DFT results

[r2SCAN] Ti2WAl2 (space group C2/m), -2.4% biaxial strain in the (001) plane: maximum first-shell bond length around titanium = 3.336 Å, (001) out-of-plane strain = 1.630 %